{"compound": "US4Cl", "space_group": "P-1", "method": "r2SCAN+rVV10 shifted to the HSE06 gap", "refractive index at 589 nm for light polarized at 9° to a": 2.45, "RI at 589 nm (close to the ab-plane normal)": 2.70, "refractive index at 589 nm in a direction 9° from the b axis": 3.15}
{"compound": "FrMnFeF6", "space_group": "Imma", "method": "r2SCAN+U shifted to the HSE06 gap", "real part of the refractive index for E ∥ a at 589 nm": 1.73, "real part of the refractive index for E ∥ b at 589 nm": 1.61, "index of refraction for c-polarized light (589 nm)": 1.87}